{"formula": "CdZn₅Se₆", "sg": "P3m1", "xc": "PET-OMAD-S (machine-learned potential)", "formation energy [eV per atom]": -0.6}
{"formula": "Cu₄Cd₄AsP₃", "sg": "P4̄3m", "xc": "r2SCAN meta-GGA", "formation energy [eV per atom]": 0.0}
{"formula": "MgAg", "sg": "Cmcm", "xc": "PET-MAD-S 1.6 (machine-learned potential)", "formation energy [eV per atom]": -0.2, "measured": "MgAg (β-brass type): formation enthalpy -36.9 kJ/mol, or -0.191 eV/atom (273 K)"}
{"formula": "Cr₅VC₄", "sg": "P3̄m1", "xc": "DFT (PBEsol)", "formation energy [eV per atom]": -0.1}
{"formula": "pyrochlore Y₂Mn₂O₇", "xc": "DFT (PBEsol)", "formation energy [eV per atom]": -2.7}
{"formula": "Ge3HfTi2O9", "sg": "P4/mmm", "xc": "DFT (PBE)", "formation energy [eV per atom]": -2.0}
{"formula": "Ge₇Sn", "sg": "Amm2", "xc": "MACE-MPA-0 (machine-learned potential)", "formation energy [eV per atom]": 0.0}
{"formula": "LiSnSb", "sg": "Cmc2₁", "xc": "DFT (PBEsol)", "formation energy [eV per atom]": -0.2}